{"compound": "Cu", "space_group": "Fm-3m, No. 225", "system": "substitutional Re (Cu site) at the 1/2⟨110⟩ dislocation of edge character, 1/2⟨110⟩(111) slip system, dislocation line along ⟨112⟩, one defect every 8.7 Å along the dislocation", "method": "PBEsol", "shortest bond length of Re at the dislocation core [angstrom]": 2.52, "Löwdin charge on Re at the dislocation core [e]": -0.58, "core-centre distance of the minimum-energy site [angstrom]": 5.2, "excess Voronoi cell volume at its preferred segregation site in the solute-free core [%]": 3.7}